Formula & Space group & Case & Method & Result \\
\hline
indium tantalum selenide (InTaSe$_4$) & #13 & uniaxial [100] strain of +2%, laterally clamped & MS2 & mean density of states in a window of roughly ±0.4 eV centred on E$_F$ 0.153 states/eV per atom \\
SrCo$_3$Al$_2$ intermetallic & #191 & - & vdW-DF-cx & mean density of states in a window of roughly ±0.4 eV centred on E$_F$ 1.181 states/eV per atom; DOS spin polarization near E$_F$ -49.93 %; maximum site-projected spin moment 0.674 μB \\
hafnium zirconium molybdenum nitride (HfZrMoN$_3$) & #187 & - & PBEsol & mean density of states in a window of roughly ±0.4 eV centred on E$_F$ 0.538 states/eV per atom; G$_H$ 110.6 GPa; aggregate Young's modulus Y (VRH) 294.7 GPa; elastic stiffness coefficient c$_{11}$ 473.9 GPa; elastic stiffness coefficient c$_{12}$ 175.1 GPa; elastic stiffness coefficient c$_{13}$ 211.0 GPa \\
Ti$_3$RuZn$_2$ intermetallic & #123 & - & r2SCAN-L & mean density of states in a window of roughly ±0.4 eV centred on E$_F$ 0.599 states/eV per atom \\
Hf5Zr3O4 & Cm & - & HSE06 & mean density of states in a window of roughly ±0.4 eV centred on E$_F$ 0.262 states/eV per atom; mixing energy relative to Zr$_2$O and Hf$_2$O in the Pnnm structure -0.051 meV/atom \\
1T-tantalum ditelluride & #164 & - & optB86b-vdW & mean density of states in a window of roughly ±0.4 eV centred on E$_F$ 0.565 states/eV per atom \\
mercury telluride & #21 & - & HSE06 & mean density of states in a window of roughly ±0.4 eV centred on E$_F$ 0.036 states/eV per atom \\
Pt3Pd3Ag3AlIn2 & Cmm2 & - & r2SCAN & mean density of states in a window of roughly ±0.4 eV centred on E$_F$ 0.278 states/eV per atom; G$_H$ 45.87 GPa; aggregate Young's modulus Y (VRH) 124.8 GPa; isotropic Poisson ratio (VRH) 0.360; longitudinal wave velocity of the polycrystalline aggregate 4.081 km s⁻¹; isotropic aggregate V$_S$ 1.906 km s⁻¹ \\
Ca10CuAg & I4/mmm & +1.2% biaxial strain in the (110) plane & PBEsol & mean density of states in a window of roughly ±0.4 eV centred on E$_F$ 1.053 states/eV per atom; ΔE vs. the undeformed cell 1.538 meV/atom; avg. in-plane stress (+ = tension) 0.538 GPa \\
CuFeS2 & C2 & - & LDA & mean density of states in a window of roughly ±0.4 eV centred on E$_F$ 0.909 states/eV per atom \\
FeCoTe2 & P-3m1 & - & HSE06 & mean density of states in a window of roughly ±0.4 eV centred on E$_F$ 0.489 states/eV per atom \\
AgMg$_5$ intermetallic & #189 & - & r2SCAN & mean density of states in a window of roughly ±0.4 eV centred on E$_F$ 0.279 states/eV per atom; largest normal-mode wavenumber at the simulation cell's Brillouin-zone center 287.5 cm-1 \\